| compound | symmetry | case | theory | remark | result |
|---|---|---|---|---|---|
| TiNi4Sn3 | I4/mmm | - | r2SCAN | - | formation enthalpy -0.17 eV atom⁻¹ |
| CsTlVF2Br4 | No. 119 | - | SevenNet-0 (machine-learned potential) | - | volume per atom 32.0 Å³ per atom |
| InTe2 | P-3m1 | -1% biaxial strain in the (10-10) plane | MACE-MPA-0 (machine-learned potential) | doubtful: this method may have relaxed the cell to another structure than the given one | E_strain -8.054 meV atom⁻¹; mean in-plane stress σ∥ (positive = tensile) -0.345 GPa |
| K2AgAuS2 | C2/m | - | LDA | - | volume per atom 24.3 Å³ per atom |
| AlAsSSe3 | No. 1 | under uniaxial strain of +0.8% in the [010] direction | HISS | - | volume per atom 27.1 Å³ per atom |
| Cu2ZnSnSe2Te2 | P1 | P1 order with 50% unlike pairs | PET-OMat-S (machine-learned potential) | - | polycrystalline shear modulus in the Voigt-Reuss-Hill approximation 16.31 GPa; Young's modulus E in the Hill approximation 43.90 GPa; maximum zone-centre phonon frequency ω_max of the modelled cell 225.6 cm⁻¹; energy relative to the ordered C2 structure 47.28 meV atom⁻¹; Voigt-Reuss-Hill Poisson ratio ν_VRH 0.346; speed of sound (longitudinal, polycrystalline) 3.505 km/s |
| ordered In0.5Ga0.5P0.5As0.5 | No. 25 | +1.6% equibiaxial strain in (001), other strain components zero | r2SCAN | - | electron effective mass 0.05 m_e |
| BaCu2InS4 | No. 121 | - | vdW-DF3-opt1 | - | volume per atom 21.7 Å³ per atom |